Calculated properties

We ran r2SCAN+rVV10 on the etch step (*N)2(*NH)SiF + HF(g) + H2O(g) → (*N)2SiF2···*NH2 + H2O(g) (HF adding across the Si-N back bond (to *NH), with H2O as the proton's relay) on F/NH-terminated a-Si3N4 (4.3 F/nm², 4.3 NH/nm²) (at the Si that starts bonded to F at 1.59, N at 1.69, N at 1.80 and N at 1.84 Å, 1.16 nm² cell) (remark: one patch of a glass that a learned potential made; one site of one small amorphous model; the surface is metastable, as it has a lower form) and found that its E_coads(with ZPE) − E_coads(without ZPE) for both molecules before reaction is 0.20 eV.
When the etch step (*O)SiF3 + HF(g) + H2O(g) → *OH + H2O(g) + SiF4(g) (HF breaking the last Si-O back bond, with H2O as the proton's relay; once the site has reacted with 1 HF) on amorphous SiO2 with 4.1 F per nm² (at the Si that starts bonded to F at 1.56, F at 1.57, F at 1.57 and O at 1.61 Å, whose 1.61 Å bond breaks, 1.45 nm² cell) is calculated with r2SCAN+rVV10 (remark: one patch of a glass that a learned potential made; one site of one small amorphous model; the surface is metastable, as it has a lower form), the E_coads(with ZPE) − E_coads(without ZPE) for both molecules before reaction is 0.18 eV and the ZPE correction to the reaction energy (separated reactants → separated products) is 0.06 eV.